Computed values

formula & symmetry & case & theory & remark & result \\
\hline
tetragonal Al2CoRh & P4/mmm & - & PBE & - & electronic DOS in a window of about ±0.2 eV centered on the Fermi energy 0.332 states/eV per atom; average Fermi velocity 3.755 10⁵ m/s; DOS spin polarization near E_F 33.28 %; G_H 107.0 GPa; Young's modulus (Voigt–Reuss–Hill average) 269.3 GPa; elastic stiffness coefficient c11 295.8 GPa \\
orthorhombic GeSiSn2 & Pmm2 & -2% biaxial strain in the (001) plane & r2SCAN & doubtful & electronic DOS in a window of about ±0.2 eV centered on the Fermi energy 0.036 states/eV per atom \\